Simulation summary

Zr4CN3 (C2/m); PET-OMat-S (machine-learned potential); E_f: -1.6 eV per atom
Ta₂Nb₄CN₂ (No. 5); GGA-PBEsol (remark: doubtful: it includes the strain energy of another functional's geometry); E_f: -1.0 eV per atom
Mg₂ZnCd₅O₈ (No. 8); MACE-MPA-0 (machine-learned potential); E_f: -1.6 eV per atom
Cu3MgCd2P4 (P-42m); GGA-PBEsol; E_f: 0.0 eV per atom